Calculated properties

When WMoCo (Imm2) is calculated with vdW-DF-cx (remark: doubtful: it includes the strain energy of another functional's geometry), the formation energy from the elements is 0.27 eV atom⁻¹.
We ran RPA@r2SCAN on rhombohedral Au2Cu3 (No. 166) and found that its formation energy from the elements is 0.02 eV atom⁻¹.
When rhombohedral Ca4NiSe6 (No. 167) is calculated with DFT-r2SCAN, the formation energy from the elements is -1.60 eV atom⁻¹.
We ran DFT-r2SCAN on HfZrSnO6 (P3m1) and found that its formation energy from the elements is -3.07 eV atom⁻¹.
We ran MS-PBEl on cubic Tl2RbAsF6 (No. 225) and found that its formation energy from the elements is -1.92 eV atom⁻¹.
We ran DFT (LDA) on monoclinic Au8Sn3 (No. 12) (remark: doubtful: it includes the strain energy of another functional's geometry) and found that its formation energy from the elements is -0.08 eV atom⁻¹.
When YHg2Ga2 (I4/mmm) is calculated with AM05 (remark: doubtful: it includes the strain energy of another functional's geometry), the formation energy from the elements is -0.28 eV atom⁻¹.
When hexagonal Ca2AgHgAs2 (No. 187) is calculated with DFT-r2SCAN, the formation energy from the elements is -0.71 eV atom⁻¹.
When monoclinic TaSn2S6 (No. 12) is calculated with DFT (LDA) (remark: doubtful: it includes the strain energy of another functional's geometry), the formation energy from the elements is -0.68 eV atom⁻¹.
When LaGaOSe2 (P4/nmm) is calculated with WC (remark: doubtful: it includes the strain energy of another functional's geometry), the formation energy from the elements is -1.88 eV atom⁻¹.
When NaCu2VS4 (P-42m) is calculated with MACE-MPA-0 (machine-learned potential), the formation energy from the elements is -0.74 eV atom⁻¹.
We ran DFT-r2SCAN on La2AsSe (C2/c) and found that its formation energy from the elements is -2.11 eV atom⁻¹.
When tetragonal SrRh4P3 (No. 123) is calculated with MACE-MPA-0 (machine-learned potential), the formation energy from the elements is -0.88 eV atom⁻¹.
We ran r2SCAN+SOC on tetragonal TaNb2Mo3 (No. 139) (remark: doubtful: it includes the strain energy of another functional's geometry) and found that its formation energy from the elements is -0.16 eV atom⁻¹.
When Cu3S2Se (R3m) is calculated with PET-OMat-S (machine-learned potential), the formation energy from the elements is -0.16 eV atom⁻¹.
We ran DFT-r2SCAN on tetragonal ScPt2Ni (No. 139) and found that its formation energy from the elements is -0.84 eV atom⁻¹.
When monoclinic Y2TiMoCSi2 (No. 8) is calculated with PET-OMat-S (machine-learned potential), the formation energy from the elements is -0.66 eV atom⁻¹.
When tetragonal Na2HgGeS4 (No. 121) is calculated with optPBE-vdW, the formation energy from the elements is -0.74 eV atom⁻¹.
We ran DFT-r2SCAN on orthorhombic CaLaAlSn (No. 38) and found that its formation energy from the elements is -0.64 eV atom⁻¹.
We ran DFT-PBEsol on trigonal W2CoNi2Si4 (No. 156) and found that its formation energy from the elements is -0.09 eV atom⁻¹.
When trigonal SnIn4Se7 (No. 164) is calculated with DFT (LDA), the formation energy from the elements is -0.48 eV atom⁻¹.
When Sc5RuAu4 (P4/mmm) is calculated with DFT (LDA) (remark: doubtful: it includes the strain energy of another functional's geometry), the formation energy from the elements is -0.82 eV atom⁻¹.
We ran DFT-r2SCAN on monoclinic Cu2CdGeSe2Te2 (No. 5) and found that its formation energy from the elements is -0.32 eV atom⁻¹.
We ran r2SCAN+rVV10 on MnGeO2 (Cmc21) and found that its formation energy from the elements is -1.54 eV atom⁻¹.
When tetragonal CoPd2Ni9 (No. 123) is calculated with MS-B86bl (remark: doubtful: it includes the strain energy of another functional's geometry), the formation energy from the elements is 0.01 eV atom⁻¹.
When monoclinic SnTaNbTe6 (No. 8) is calculated with mBEEF (remark: doubtful: it includes the strain energy of another functional's geometry), the formation energy from the elements is -0.28 eV atom⁻¹.
We ran DFT-PBEsol on Mg2Hg2ZnSe5 (R3m) and found that its formation energy from the elements is -0.67 eV atom⁻¹.
When Mo2CoB2 (Immm) is calculated with mBEEF (remark: doubtful: it includes the strain energy of another functional's geometry), the formation energy from the elements is -0.42 eV atom⁻¹.
We ran LAK on D019 Ti3Sn (P63/mmc) (remark: doubtful: it includes the strain energy of another functional's geometry) and found that its formation energy from the elements is -0.22 eV atom⁻¹.
When monoclinic In2Sc3BN6 (No. 6) is calculated with DFT-PBEsol, the formation energy from the elements is -0.89 eV atom⁻¹.
We ran vdW-DF-cx on rhombohedral NbMo2Ni (No. 166) (remark: doubtful: it includes the strain energy of another functional's geometry) and found that its formation energy from the elements is 0.28 eV atom⁻¹.
We ran DFT-r2SCAN on orthorhombic ordered In0.5Ga0.5As (No. 25) and found that its formation energy from the elements is 0.05 eV atom⁻¹.